Task: estimate the PBEsol result for diffusion of the Fe_Al-V_Al complex in theta-Al2O3 (path: the lowest for long-range travel along one line, charge -3) (remark: a rival form or path lies close; the supercell may bias an open shell's anisotropy; not checked against measurements).
Answer: slope of migration energy vs. tensile biaxial strain in the (001) plane 7 meV/% and strain derivative of the migration barrier for uniaxial stress along [100] (tensile strain positive) -4 meV/%

Q: What does r2SCAN give for Hf_i migration in m-ZrO2 (path: the lowest for long-range travel along one line, charge +2) (remark: a rival form or path lies close; not checked against measurements)?
A: The slope of migration energy vs. tensile biaxial strain in the (001) plane is -55 meV/% and the strain derivative of the migration barrier for uniaxial stress along [100] (tensile strain positive) is 62 meV/%.

Q: What does r2SCAN give for Co migration by the interstitial mechanism in cubic Sc2O3 (space group Ia-3) (path: the lowest for long-range travel, charge +1) (remark: the supercell may bias an open shell's anisotropy; not checked against measurements)?
A: The biaxial strain sensitivity of the activation energy for migration, (001) plane, tension positive, signed minimum over orientations is -91 meV/%, the highest slope of migration energy vs. tensile biaxial strain in the (001) plane among hop orientations is -13 meV/%, the lower limit over orientations of the slope of hopping barrier versus tensile strain, uniaxial loading along [110] is -66 meV/% and the (∂E_m/∂ε)_max over orientations, uniaxial stress along [110], tension positive is 56 meV/%.

Q: What does r2SCAN give for Hf_i migration in fluorite CaF2 (path: the lowest for long-range travel, charge +2) (remark: a rival form or path lies close; the supercell may bias an open shell's anisotropy; not checked against measurements)?
A: The biaxial strain sensitivity of the activation energy for migration, (001) plane, tension positive, signed minimum over orientations is -147 meV/%, the highest slope of migration energy vs. tensile biaxial strain in the (001) plane among hop orientations is -41 meV/%, the lower limit over orientations of the slope of hopping barrier versus tensile strain, uniaxial loading along [110] is -93 meV/% and the (∂E_m/∂ε)_max over orientations, uniaxial stress along [110], tension positive is 71 meV/%.

Task: estimate the HSE06 result for Ti_i migration in α-BeO (path: the lowest for long-range travel within one plane, charge +2) (remark: the supercell may bias an open shell's anisotropy; not checked against measurements).
Answer: slope of migration energy vs. tensile biaxial strain in the (001) plane 81 meV/%, lower limit over orientations of the slope of hopping barrier versus tensile strain, uniaxial loading along [100] -20 meV/% and (∂E_m/∂ε)_max over orientations, uniaxial stress along [100], tension positive 67 meV/%